Calculated properties

Crystal  System  Method  Result
[Co(C₂H₃N₃)(OH)(H₂O)₄]2+ (solvent: water)  octahedral, singlet, ligand bound by 1 ring N, protonated at ring N; ligand, in any protonation state: 1,2,4-triazole  B3LYP-D4/C-PCM with 12 explicit outer waters  Co–N(ligand ring) bond length (mean) 1.915 Å; d_avg(Co–OH) 1.882 Å; average Co–OH₂ bond length 1.938 Å; number of hydrogen bonds accepted from the solute by outer-shell water molecules 8; number of HOH···solute hydrogen bonds from the outer waters 2
[Co(C₃H₄N₂)(H₂O)₅]2+ (solvent: water)  octahedral, quartet, ligand bound by 1 ring N, protonated at ring N; ligand, in any protonation state: imidazole  B3LYP-D4/C-PCM with 12 explicit outer waters  Co–N(ligand ring) bond length (mean) 2.089 Å; average Co–OH₂ bond length 2.158 Å; number of hydrogen bonds accepted from the solute by outer-shell water molecules 10; number of HOH···solute hydrogen bonds from the outer waters 4